Simulation summary

With rVV10, we obtain for TiMnS4 (P2/m, no. 10) a density of states within about 0.2 eV of the Fermi level of 0.198 states/eV per atom, a spin polarisation near the Fermi level of -35.50 %, a shear modulus (Hill average) of 16.72 GPa, a Young's modulus (Hill average) of 43.63 GPa, a largest spin moment on one atom of 2.718 μB and a Poisson's ratio (Hill average) of 0.304. With PBEsol, we obtain for the (100) face of CrSnO4 (I-4m2, no. 119) (slab thickness = 5.7 Å) a density of states within about 0.2 eV of the Fermi level of 0.358 states/eV per atom, a spin polarisation near the Fermi level of 100 % and a largest spin moment on one atom of 1.830 μB. Calculations on Li2BaCd2Ge2 (R-3m, no. 166) with r2SCAN yield a density of states within about 0.2 eV of the Fermi level of 0.219 states/eV per atom. Calculations on the (010) surface of WMoGeSi3 (Cmcm) (11.9 Å film) with GAM yield a density of states within about 0.2 eV of the Fermi level of 0.442 states/eV per atom. Calculations on the (11-20) surface of Au2CuSn3 (P6322) (11.1 Å film) with PBEsol yield a density of states within about 0.2 eV of the Fermi level of 0.480 states/eV per atom. With HSE06, we obtain for a (100) film of SrPd2InSn (about 9 Å thick (on the ordered crystal's own axes), with Pb for the outermost Sn) a density of states within about 0.2 eV of the Fermi level of 0.485 states/eV per atom. Calculations on the (110) surface of RuZn4 (I4/m) (4.4 Å film) with HISS yield a density of states within about 0.2 eV of the Fermi level of 0.293 states/eV per atom. Calculations on the (110) face of Sc4AgZn5 (P4/mmm, no. 123) (slab thickness = 6.9 Å) with r2SCAN yield a density of states within about 0.2 eV of the Fermi level of 0.831 states/eV per atom.